DFT results

HSE12s run on ordered W0.5Mo0.5S1.5Se0.5 [No. 164], As incorporated on the Se sublattice, substituted fraction x = 1/6 finished: calculated HOMO-LUMO gap = 0.000 eV
hybrid DFT (HSE06) run on K3NaCu2As2 [Pm], Pb substituting for Na, 1 in 4 finished: calculated HOMO-LUMO gap = 0.000 eV